Computed values

[r²SCAN] Li2CaGeSe4(310) surface (space group No. 121): specific surface energy = 0.4 J/m^2
[HSE06] Sc2Se2S (space group No. 12): calculated band gap = 1.5 eV
[the RPA on formation and cohesion (on r2SCAN's orbitals)] Al2SeS2 (space group No. 109): RPA atomization energy per atom = 4.10 eV per atom, E_f (RPA) = -1.25 eV per atom
[r²SCAN] CrFe3As4 (space group No. 6): shear modulus G = 65 GPa, Young modulus = 151 GPa
[DD-r2SCANH with spin-orbit coupling] tetragonal Sr2ZnMoO6: smallest vertical gap relative to the band gap E_g, both from DD-r2SCANH = 0.19 eV
[r2SCAN+U] Co2Te3O8 (space group C2/c): volumetric mass density = 5.46 g/cm3, energy above the lowest-energy combination of other phases = -25 meV/atom
[r²SCAN] HfZr2N4 (space group No. 122): shear modulus G = 113 GPa, Young modulus = 285 GPa
[G0W0 from HSE06 with spin-orbit coupling] Rb2Pb2Te3 (space group No. 15): E_inv (G0W0, negative for inverted bands) = 1.38 eV, G₀W₀ margin of the topological class = 1.38 eV